[rev-vdW-DF2] Pb₈S₃Se₅ (Pm), ε_biax = -1.6% in the (001) plane: longest Pb–X distance (X = first-shell neighbor) = 3.212 Å, out-of-plane strain ε⊥ for the (001) orientation = 0.369 %
[MACE-MPA-0 (machine-learned potential)] barium carbonate (R32): energy relative to the P63/mmc phase = -49.99 meV/atom
[PET-OMat-S (machine-learned potential)] TaWN2 (P3m1), +3% biaxial strain in the (11-20) plane, other dimensions held: total energy per atom referenced to zero strain = 41.86 meV/atom, mean in-plane stress (negative in compression) = 16.97 GPa
[PBEsol+U] LuZn₃PAs₂ (P6̄m2), -1% [0001] uniaxial strain: calculated E_gap = 0.79 eV